DFT results

With ωB97X-D3(BJ), we obtain for gaseous Ta(O)Me3⁺ (doublet, cation of: trimethyloxotantalum) a widest C–Ta–O angle of 108 °.